Computed values

formula, symmetry, system, theory, remark, result, observed
cubic ordered Zn0.75Hg0.25Te, No. 215, -, Stillinger-Weber (force field), -, "G_Hill 19.72 GPa; E_VRH 52.64 GPa; mixing energy relative to HgTe and ZnTe in the F-43m structure 5.955 meV/atom; Poisson's ratio from the Hill-averaged bulk and shear moduli 0.335; isotropic aggregate VP 3.532 km s⁻¹; speed of sound (shear waves, polycrystal) 1.761 km s⁻¹", -
orthorhombic ordered Cd0.25Zn0.75O, No. 38, "Cu-for-Zn substitution (CuZn) (site 2 of 2), Cu doping level: 8.33%", GGA-PBE, -, net spin magnetisation per cell 1 Bohr magnetons; maximum spin magnetic moment on a single atom 0.747 Bohr magnetons, -
alpha-quartz silicon(IV) oxide (0001), No. 154, film thickness 7.3 Å, HSE06@PBE, -, ionisation energy 9.87 eV, SiO2 (amorphous): ionisation energy 9.4 eV
trigonal Y3C2I (11-20), No. 164, film thickness 3.7 Å, HSEsol, -, ionisation energy 2.36 eV, -
rhombohedral NaBiSSe (11-20), No. 160, film thickness 8.3 Å, LAK, -, ionisation energy 5.10 eV, -
Ruddlesden-Popper dibarium stannate (001), No. 139, film thickness 19.8 Å, HSE06@PBE, -, calculated band gap 4.11 eV, -
LaRu4P12, Im-3, -, r²SCAN, -, cell parameter a 8.079 Å, a = 8.06 Å (filled skutterudite)
triclinic InGaAlSb3, No. 1, "neutral In vacancy (VIn) (site 2 of 2), 24-atom simulation cell, with respect to the elemental phases", GGA-PBEsol, -, energy of formation 1.94 eV, -
ζ′-Au5Sn, -, "neutral Sn vacancy (VSn), supercell of 24 atoms, under gold-rich conditions", r²SCAN, -, energy of formation 0.67 eV, -
cubic hafnium monophosphide (001), No. 225, film thickness 7.9 Å, LDA, doubtful: it includes the strain energy of another functional's geometry, surface energy σ 1.12 J/m^2, -
trigonal Pb6SSe3Te2, No. 156, "In-for-Pb substitution (InPb) (site 6 of 6), substitution level 1/18", PBE0, "doubtful: the moment doesn't fit the electron count, so bands are partly filled on this k-mesh", calculated max. energy gap near EF 0.491 eV; calculated energy separation between the highest filled and lowest empty states 0.000 eV; net spin magnetisation per cell 0.500 Bohr magnetons; maximum spin magnetic moment on a single atom 0.141 Bohr magnetons, -
monoclinic AgAuAs2O6, No. 15, -, PBE+D4, -, electron effective mass 0.86 m_0, -